crystal & symmetry & case & functional & remark & result \\
\hline
Ga-Zn-O in the amorphous phase (Ga:Zn at. ratio 5:1) & - & Ga atom (neighbours O at 1.85, 1.88 and 1.89 Å; nearest metal Zn at 2.91 Å; 1.8 Å from the defect) with the most spin in its sphere at an O vacancy (charge +1; the missing O was bonded to 2 Ga and 2 Zn; nearest metals Ga at 1.8 Å, Zn at 2.0 Å, Zn at 2.2 Å, Ga at 2.3 Å and Ga at 3.2 Å) & LAK on r2SCAN geometries & not checked against measurements; a learned potential made the glass; the isotropic part lacks core polarization; this form is never the stable one in HSE06 & Ga-69 isotropic HFCC 2630 MHz; principal ⁶⁹Ga hyperfine coupling constant of smallest magnitude 2561 MHz; intermediate-magnitude ⁶⁹Ga A-tensor principal component 2566 MHz; largest-magnitude principal component of the gallium-69 hyperfine interaction 2762 MHz \\
gas-phase reaction SiCl3(NEtMe) → SiCl3(NHMe) + C2H4 & - & - & CCSD(T)//PBE0-D3(BJ) & not checked against measurements & enthalpy of reaction at 298 K 74.3 kJ mol⁻¹ \\
the gas-phase dissociative electron attachment e⁻ + HfCpH → HfCp⁻ + H & - & - & B2GP-PLYP-D3(BJ)//ωB97X-D3(BJ) & not checked against measurements; a ground state's spin is unsure; a structure keeps a stray imaginary mode; spin-contaminated & reaction threshold energy from thermochemistry at 0 K 2.74 eV \\
gallium nitride & - & fluorine in an interstitial position & DFT-r2SCAN & a lower state may be missing & unpaired-spin count for q = +1 0.0; unpaired-spin count for q = 0 1; unpaired-spin count for q = -1 0.0 \\
dissociative attachment of a free electron to TiHF$_3$ (gas phase, products TiF$_3$⁻ and H) & - & - & ωB97M-V//ωB97X-D3(BJ) & not checked against measurements & reaction threshold energy from thermochemistry at 0 K 1.25 eV \\
α-quartz silica & - & chromium substituting for silicon & DFT-r2SCAN & - & unpaired-spin count for q = +2 0.0; unpaired-spin count for q = +1 1; unpaired-spin count for q = 0 2; unpaired-spin count for q = -1 3; unpaired-spin count for q = -2 4; local magnetic moment on the Cr atom in charge state +1, within its PAW sphere 0.93 μ_B \\
cobalt monosilicide & P2$_1$3, No. 198 & Ge randomly substituted for Si, defect-to-lattice-site ratio 3.1:100, corresponding to 6% of the silicon positions & DFT-PBEsol & - & Fermi-level DOS per atom 0.17 states/(eV atom) \\
amorphous 1:3:2 indium-gallium-zinc oxide & - & O atom (bonded to 2 In and 1 Ga; 2.78 Å from the defect) at interstitial H (charge +1; as a hydroxyl; nearest metals Ga at 2.4 Å, Ga at 2.5 Å, Ga at 2.5 Å, Ga at 2.7 Å and In at 3.2 Å) & HSE06 on r2SCAN geometries & such values missed their lab check; a learned potential made the glass & ¹⁷O quadrupole coupling constant (C_Q) 4.17 MHz \\
gallium arsenide & - & nickel substituting for gallium, net magnetization 2 μB (q = -1), 1 μB (q = -2) & HISS & - & mass-weighted displacement ΔQ between charge states -1 and -2 2.08 amu^½ Å; largest atomic displacement between the -1 and -2 charge states 0.12 angstrom \\
reaction Ir(acac)3* → Ir(CH3C(O)CC(CH3)O)(acac)2* + H* on Ir(111) precovered with 1.9 acac per nm² & - & 1.61 nm² cell, acac: acetylacetonate & r2SCAN+rVV10//rev-vdW-DF2 & the same calculation in rev-vdW-DF2 missed its lab check on clean surfaces' barriers; the barrier may be too high, as the path starts above the reactants' lowest state & activation energy from the adsorbed reactant 0.38 eV \\
Ga-Zn-O in the amorphous phase (Ga:Zn at. ratio 1:2) & - & O atom (bonded to 1 Ga and 3 Zn; 3.92 Å from the defect) at an O vacancy holding one H (charge +1; as H on metal; the missing O was bonded to 2 Ga and 1 Zn; nearest metals Ga at 1.7 Å, Zn at 2.9 Å, Ga at 3.0 Å, Zn at 3.4 Å and Zn at 3.4 Å) & DFT-r2SCAN & not checked against measurements; a learned potential made the glass; without the cell's charged background, about 0.2 eV higher per unit of positive charge; with the core hole its sign may differ & initial-state O 1s core-level shift (CLS) from the mean O binding energy in the defect-free film 0.22 eV; initial-state contribution to the O 1s binding energy shift, referenced to the same atom with no defect present -0.24 eV \\
W(110) with 0.9 F per nm² on its terrace & - & etch step *WO2 + *F → WO2F(g) (the W is an adatom, and takes F from the terrace), 1.13 nm² cell & RPBE//r2SCAN+rVV10 & not checked against measurements & reaction energy with the products still adsorbed -0.20 eV \\
bare hexagonal La2O3(0001) & - & surface O atom (bonded to 4 La; 1.1 Å below the adsorbate-free surface's top heavy atom) beside reacted acetic acid (split into C2H3O2 (on La) and H (on O)), coverage 0.83 per nm² & r2SCAN ΔSCF on r2SCAN+rVV10 geometries & its lab check passed, but had no case like this; other products may be lower; a little less sure, as it converged slowly & O 1s BE (vs. E$_{vac}$ of the adsorbate-free surface, one-point calibration to experiment) 532.92 eV \\
monoclinic HfO$_2$(010) slab contacted on both sides by TiN(001), with a surplus of 3.7 O atoms nm⁻² & - & Hf atom (bonded to 5 O at 1.94 to 2.14 Å; 2.0 Å from the defect's centre; 3.2 Å into the monoclinic HfO2(010) from the electrode's outer plane) at an O vacancy (2.0 Å into the monoclinic HfO2(010) from the electrode's outer plane) in a stack & LAK ΔSCF on r2SCAN geometries & atoms' shifts narrowly missed their lab check; one small model of the interface; includes a wider rearrangement of the stack; atoms move off their sites; the defect has rebonded away from its first site; a final state screened by an electron from the metal, up to 1 eV under the poorly screened one; the oxide's binding energies are probably too high & Hf 4f BE shift vs. HfF$_4$(g) (solid from E$_F$, gas from E$_{vac}$) -8.39 eV \\
an extra Li atom in borophosphosilicate glass with three B and two P to 14 Si & - & charge +1, Fermi level at mid-gap, mean over cells' lowest sites & DFT-r2SCAN & not checked against measurements; the glass is a bond-switching model & formation energy in the Li-rich limit (bulk Li reference) -2.48 eV; E$_{sol}$ vs. isolated Li atom -4.06 eV \\
CHCCHCH(C)O adsorbed on Mo(111) & - & - & rev-vdW-DF2 & some starts fell apart, so it may be short-lived & nearest surface Mo distance from adsorbate C 2.11 angstrom; nearest surface Mo distance from adsorbate O 2.08 angstrom; longest carbon-carbon bond length in the adsorbate 1.54 angstrom; r$_{max}$(C–H), adsorbate-internal bonds 1.11 angstrom; length of the C–O bond in the adsorbed state 1.48 angstrom \\
H-doped SnO$_2$ (P42/mnm, 1.56% of O sites substituted, 8.6×10²⁰ cm⁻³) & - & periodic arrangement of neutral dopant atoms, cell size and shape as in the undoped r2SCAN bulk & DFT-r2SCAN & not checked against measurements & mean lattice strain Δa/a on cell relaxation 0.198 %; c-axis lattice strain upon cell relaxation 0.267 %; basal-plane strain upon cell relaxation 0.163 %; fractional lattice constant change divided by dopant number density 2.30 Å³; calculated ΔE$_g$ from dopant-induced strain only -0.072 eV \\
Si$_{27}$C$_{18}$O$_{45}$H$_{54}$ supercell representing low-k OSG (SiCOH) with 2 terminal methyls per 3 Si & - & reaction Si-CH3 + H2S → Si-SH + CH4 of one molecule with one Si-CH3 bond, pre-reaction complex at one 1.83 Å Si–C bond chosen for a low-energy transition state, attacked Si bonded to 3 O and 1 C, leaving C bonded to 3 H and 1 Si at 111°, 111° and 111° to that bond & r2SCAN+rVV10 & the glass is a bond-switching model & Bader charge on the attacked Si atom 3.15 e; QTAIM charge of the leaving C atom -0.80 e; net atomic charge of the molecule's S from Bader analysis 0.09 e; Bader charge on the transferred H atom -0.05 e \\
the gas-phase ion-pair formation e⁻ + (CH2SiH2)2 → C2H7Si2⁺ (SMILES [CH]1[SiH2]C[SiH2]1) (rearranged) + H⁻ + e⁻ & - & parent molecule: 1,3-disilacyclobutane & ωB97M-V//ωB97X-D3(BJ) & not checked against measurements & reaction threshold energy from thermochemistry at 0 K 9.86 eV \\
bare Co(0001) surface & - & reaction C2H3O2* → C2H3O* + O* at a full inhibitor layer of acetic acid (bound by AcOH → C2H3O2* + ½ H2; 6.8 per nm²), cell footprint 1.47 nm² & rev-vdW-DF2//r2SCAN+rVV10 & r2SCAN+rVV10 missed its lab check on layers' densities and losses; other bonds change too; the products may lie far above their lowest places & reaction energy to the adsorbed products 0.98 eV \\
reaction Sc(N(CH3)2)3(g) + 3 [Al(CH3)2Cl]2(g) + 3 H2(g) → Al3Sc(s) + 3 Al(CH3)Cl2(g) + 3 HCN(g) + 12 CH4(g) & - & - & r2SCAN+rVV10//rev-vdW-DF2 & this method missed its lab check, putting depositions too far uphill & electronic reaction energy ΔE$_r$ 1.59 eV; Gibbs free energy change at 200 °C for gaseous reactants and products each at 1 bar -5.50 eV; Gibbs free energy change at 300 °C for gaseous reactants and products each at 1 bar -6.93 eV; Gibbs free energy change at 400 °C for gaseous reactants and products each at 1 bar -8.32 eV \\
the reaction cyclo[CH2CH2CH2CH2CH2]* → cyclo[CH2CH2CH2CH2CH]* + H* on Cu(111) & - & - & RPBE//rev-vdW-DF2 & - & E$_{TS}$ relative to the gas-phase reactant 2.05 eV \\
Cl_O in a-InGaZnO$_4$ & - & mean over sites, Fermi level at the conduction band minimum, against ½Cl$_2$ and ½O$_2$ & DFT-r2SCAN & a learned potential made the glass; not checked against measurements & E$_f$ (q = +1) 1.55 eV \\
Si(100)-(2×1), with one H on each dimer atom & - & surface Si atom (bonded to 3 Si, and to O of the adsorbate; level with the adsorbate-free surface's top heavy atom) beside reacted benzaldehyde (turned into C7H7O (with H from the slab, on Si)), coverage 0.85 per nm² & PBEsol ΔSCF on r2SCAN+rVV10 geometries & its lab check passed, but had no case like this; other products may be lower & Si 2p3/2 BE (vs. E$_{vac}$ of the adsorbate-free surface, one-point calibration to experiment) 104.76 eV; Si 2p3/2 chemical shift referenced to the substrate's own Si 2p3/2 line 0.77 eV \\